Simulation summary

CoC₄N₂H₄Cl₂, substitutional phosphorus impurity at the carbon site (P_C) in a sheet, sublattice concentration 1/8 / HISS (remark: doubtful: the run may have ended in a false, metastable or unconverged electronic or spin state) / theoretical largest energy gap near the Fermi level 2.029 eV / theoretical energy of the lowest unoccupied state relative to the highest occupied state 2.029 eV / total spin moment ms of the cell 3 μ_B / largest on-site spin moment 0.949 μ_B
CsNaCuP (P21/m) / DFT-LDA / directionally averaged hole effective mass (harmonic mean) 0.838 m₀
Cs2AuH5 (I4mm) / SevenNet-l3i5 (machine-learned potential) / G_Hill 5.40 GPa / Young's modulus E in the Hill approximation 13.80 GPa / single-crystal elastic constant C11 17.25 GPa / single-crystal elastic constant C12 6.83 GPa / single-crystal elastic constant C13 7.15 GPa / single-crystal elastic constant C33 16.82 GPa
Ca2IrRhGe4 (Amm2) / vdW-DF-cx / density of states within about 0.4 eV of the Fermi energy 0.429 states/eV per atom
Ag₃Al₇ (110) surface (C2/m), thickness t = 8.7 Å / HSE06 hybrid DFT (remark: doubtful: it includes the strain energy of another functional's geometry) / surface energy per unit area 0.84 J/m²
RhSb2 (P21/c) / r2SCAN meta-GGA / E_f -0.51 eV per atom
CMo₂Si (112̄0) surface (P6̄m2), thickness t = 4.4 Å / MS-B86bl (remark: doubtful: it includes the strain energy of another functional's geometry) / surface energy per unit area 2.52 J/m²
InLuO₃ (001) surface (Pnma), thickness t = 10.8 Å / GGA-PBEsol / surface energy per unit area 1.43 J/m²